Calculated properties

sinoite (disilicon dinitride oxide), vacancy–hydrogen complex (V_Si–H_i), charge -2, spin 1/2, about C1 symmetry, nucleus: N with 2 Si at 1.69 to 1.70 Å, with the most spin
functional: DFT-HSE06
isotropic hyperfine parameter A_iso of ¹⁴N: 40.1 MHz
b(¹⁴N) in A∥ = a + 2b: 36.9 MHz
e²Qq/h (¹⁴N): 5.13 MHz
electric field gradient asymmetry parameter: 0.64
atomic spin population (Voronoi partitioning): 0.787 electrons
s-orbital spin population in the atom's PAW sphere: 0.024 electrons

Zn-Ti co-doped wurtzite AlN with 8.33% Zn and 8.33% Ti on the cation sites, (0001) film, biaxial strain ε = -2%, one quasi-random cation arrangement in an Al40Zn4Ti4N48 cell
functional: DFT (LDA)
remark: the same calculation in HSE06 missed its lab check
theoretical electronic band gap (counting any defect levels): 1.78 eV

β-Si3N4(0001) with 6.0 NH2 and 6.0 NH per nm², band of the antisymmetric C-H stretch of CH3 bonded to C (6 modes per cell) at the reacting site after the step N-H* + Hf(NEtMe)4 → N-Hf(NEtMe)3* + HNEtMe, 1.5 nm² cell
functional: r²SCAN+rVV10
remark: not checked against measurements; the product may have lower forms
IIR per cell (E ⊥ surface): 32 km/mol

hydrogenated amorphous silicon carbon nitride (SiCN:H) with 39 at.% H (model composition Si36N22C28H54), reaction Si-C + H2 → Si-H + H-C of one molecule with one Si-C bond, attack at the Si of one SiN2C2 unit, 1.92 Å bond picked for low saddle-point energy, leaving C attached to 1 H and 3 Si at 93°, 102° and 146° to this bond
functional: transition-state theory on r²SCAN+rVV10
remark: not checked against measurements; the glass is a bond-switching model; other bonds change too; no tunnelling or back reaction
decadic logarithm of the kinetic prefactor in s⁻¹ with the zero-point vibrational term at 900 °C: 9.2